formula; symmetry; system; theory; remark; result
ordered K0.5Na0.5ZnF3; No. 225; -; GGA-PBE; -; "crystallographic density Dx 3.707 g cm⁻³; mean nearest-neighbor separation 2.218 Å; unit-cell parameter a 8.193 Å; average bond length from K to its 12 closest atoms 2.897 Å; average bond length from Na to its 12 closest atoms 2.897 Å"
ordered MgBr0.5Cl1.5; No. 12; -; HSE; -; calculated energy band gap 6.49 eV
B2 MnPd; No. 221; (110) surface, thickness t = 4.3 Å; LDA (VWN); not the ground state; total magnetic moment per atom 2.29 μB/atom
GaAl2N3; No. 8; Si-for-Al substitution (site 2 of 4), 1 in every 8 substituted; r²SCAN; doubtful: it includes the strain energy of another functional's geometry; substitutional energy 3.37 eV
niobium diantimonide; No. 12; -; PET-OMAD-S (machine-learned potential); -; formation enthalpy -0.33 eV atom⁻¹
Zr2Ti2VN5; No. 71; (010) surface, thickness t = 8.8 Å; GGA-PBE; not the ground state; vacuum work function 2.69 eV
ordered Ga0.2Al0.8As; No. 44; (100) surface, thickness t = 8.0 Å; PET-OMat-S+D3(BJ) (machine-learned potential); -; γ_surf 0.93 J/m^2
GaAlNAs; No. 156; -; GGA-PBE; -; D(E) averaged from about 0.4 eV below to about 0.4 eV above EF 0.105 states/eV per atom
SnGeSi4O12; No. 21; -; GGA-PBEsol; doubtful; direction-averaged hole mass mh (harmonic mean) 2.342 m0
Ge3C5; No. 215; As-for-Ge substitution, 1 in every 24 substituted; GGA-PBE; -; "unit-cell parameter a 4.365 Å; average distance from the impurity site to the 4 nearest atoms 1.963 Å; volumetric strain based on volume per atom 0.225 %"
ordered AlAs0.5Sb0.5; No. 160; (11-20) surface, thickness t = 8.4 Å; PET-OMAD-S (machine-learned potential); -; γ_surf 0.61 J/m^2
MgZn5O6; No. 146; neutral vacancy on the O sublattice (site 1 of 4), 24 atoms per supercell, pure elements as reference; PBE+D3; doubtful: it includes the strain energy of another functional's geometry; formation enthalpy 4.25 eV